First-principles data

Crystal & Case & Method & Remark & Result \\
\hline
Si(100)-2×1 with the dangling bond of every dimer atom saturated by one F & etch step (*Si)2(*SiF)CF + HF(g) → (*Si)2CHF + *SiF2 (HF breaking the C-Si dimer bond; C in place of the reacting Si atom), 1.18 nm² slab model & rev-vdW-DF2//r²SCAN+rVV10 & not checked against measurements & pre-reaction adsorption energy (negative = favorable) -0.20 eV; E$_{rxn}$ (product minus isolated reactants) -2.22 eV \\
α-cristobalite SiO2(101) with 4.9 single silanols per nm² & reaction O-H* + SiMe(OMe)3 → O-SiMe(OMe)2* + MeOH (first ligand exchange), 1.63 nm² cell & RPBE//r²SCAN+rVV10 & not checked against measurements & adsorption energy prior to reaction, negative for binding 0.02 eV; reaction energy with both reactants and products at infinite separation -0.24 eV; reaction energy ΔE, separated reactants → separated products, at the most favorable site found -0.24 eV; reaction energy from separated reactants to adsorbed products, before desorption -0.16 eV; energy cost of desorbing the gaseous product from the surface -0.08 eV \\